Simulation summary

With r²SCAN+rVV10, we obtain for Zr5Ti9S28 (C2/m) an enthalpy of formation of -1.6 eV/atom.

With HSE06 hybrid DFT, we obtain for InTiO$_{3}$ (No. 162) an enthalpy of formation of -2.5 eV/atom.

With r2SCAN meta-GGA, we obtain for LuTiNbO$_{6}$ (No. 143) an enthalpy of formation of -3.3 eV/atom.

With r2SCAN meta-GGA, we obtain for SrMgSnS4 (I-4) an enthalpy of formation of -1.4 eV/atom.